Q: What does r2SCAN+rVV10 give for the palladium arsenide Pd$_5$As$_3$ (Imm2)?
A: The volume is 16.4 Å³ per atom.

Q: What does r2SCAN+rVV10 give for the bismuth manganese indium telluride BiMnInTe$_4$ (P3m1)?
A: The net magnetic moment is 0.00 μB per atom.

Q: What does r2SCAN give for NaRa$_4$B$_3$N$_6$ (Im$\bar{3}$m)?
A: The bulk modulus is 62 GPa.

Q: What does r2SCAN give for the zinc gallium nitride ZnGaN$_2$ (R$\bar{3}$m)?
A: The volume is 11.7 Å³ per atom.